Calculated properties

[PBEsol on HSE06 geometries] diamond cubic elemental silicon (Fd-3m), Fe interstitial neighboring a H interstitial, charge +1, spin 1, about Cs symmetry, nucleus: Si with 4 Si at 2.36 to 2.37 Å, 3.04 Å from the atom with the most spin: net spin on the atom (in its Voronoi cell) = 0.009 electrons